{"compound": "BePdF6", "space_group": "R-3", "system": "(11-20) surface, 9.6 Å film", "method": "DFT-LDA", "electron affinity [eV]": 9.4}